DFT results

Al2NP (space group P3m1) | B3LYP | computed band gap: 0.9 eV
cotunnite-type CaH2 (space group Pnma), -0.8% biaxial strain in the (010) plane | GGA-PBE | longest distance from Ca to its first shell of neighbours: 2.613 Å | strain normal to the (010) plane: 0.435 %